{"formula": "4H-silicon carbide", "case": "Cu_{C}, 4H polytype, quasi-cubic C site, charge q = 0, spin moment 3 μ_B, defect density 1 × 10²⁰ cm⁻³", "xc": "PBEsol (partly with r2SCAN force constants) + T-matrix and Boltzmann transport", "remark": "the same calculation in r2SCAN missed its lab check; leaves out scattering by the defect's spin or reorientation; from a small supercell, whose images affect the defect strongly", "mean phonon-defect scattering rate at 2 THz (mass perturbation only) [ns⁻¹]": 0.32, "mean phonon-defect scattering rate at 3 THz (mass perturbation only) [ns⁻¹]": 2.0, "mean phonon-defect scattering rate at 4 THz (mass perturbation only) [ns⁻¹]": 9.1, "mean phonon-defect scattering rate at 6 THz (mass perturbation only) [ns⁻¹]": 140, "mean phonon-defect scattering rate at 8 THz (mass perturbation only) [ns⁻¹]": 92, "mean phonon-defect scattering rate at 12 THz (mass perturbation only) [ns⁻¹]": 55}